1. trigonal RaPbWO₆ [P312, trigonal]: r2SCAN+rVV10 electron effective mass m* 0.45 m₀
2. rhombohedral FrKI₂ [R-3m, rhombohedral], +3% isotropic strain within the (0001) plane: r2SCAN meta-GGA (remark: without LO-TO splitting) ω_max(Γ) 96 1/cm